DFT results

Within r²SCAN, CaGeN2 (Pna2_1) is found to have a nearest neighbours (Ge–N) of 1.86 Å and a nearest neighbours (Ca–N) of 2.36 Å. Sc5NS4 (I4/m) was studied in r²SCAN, where its nearest neighbours (Sc–N) equals 2.23 Å and its nearest neighbours (Sc–S) equals 2.55 Å. Within r²SCAN+rVV10, Hg2PdF4 (Immm) is found to have a nearest neighbours (Pd–F) of 1.97 Å and a nearest neighbours (Hg–F) of 2.36 Å. Within r²SCAN, CoPdPt2 (R-3m) is found to have a nearest neighbours (Co–Pt) of 2.61 Å and a nearest neighbours (Pd–Pd) of 2.73 Å. Within r²SCAN, Ba2NbSbO6 (Pmmn) is found to have a nearest neighbours (Nb–O) of 1.85 Å, a nearest neighbours (Sb–O) of 1.98 Å and a nearest neighbours (Ba–O) of 2.72 Å. Within r²SCAN, TmIr3B2 (P6/mmm) is found to have a nearest neighbours (Ir–B) of 2.21 Å and a nearest neighbours (Tm–Tm) of 3.11 Å. NbMo (Imma) was studied in r²SCAN, where its nearest neighbours (Mo–Mo) equals 2.74 Å and its nearest neighbours (Nb–Mo) equals 2.77 Å. Within r²SCAN, Fe4Al3Si (P4/mmm) is found to have a nearest neighbours (Fe–Si) of 2.35 Å and a nearest neighbours (Fe–Al) of 2.43 Å. Within r²SCAN, Mg2Rh2In (Immm) is found to have a nearest neighbours (Rh–Rh) of 2.58 Å, a nearest neighbours (Rh–In) of 2.63 Å and a nearest neighbours (Mg–Rh) of 2.75 Å. Rb3Cu2HgCl9 (P-3m1) was studied in r²SCAN+rVV10, where its nearest neighbours (Cu–Cl) equals 2.41 Å, its nearest neighbours (Hg–Cl) equals 2.61 Å and its nearest neighbours (Rb–Cl) equals 3.47 Å. Ti6PtIn (Pm-3) was studied in r²SCAN, where its nearest neighbours (Ti–Ti) equals 2.45 Å, its nearest neighbours (Ti–Pt) equals 2.84 Å and its nearest neighbours (Ti–In) equals 2.89 Å. GaPSe4 (P222) was studied in r²SCAN+rVV10, where its nearest neighbours (P–Se) equals 2.23 Å and its nearest neighbours (Ga–Se) equals 2.40 Å.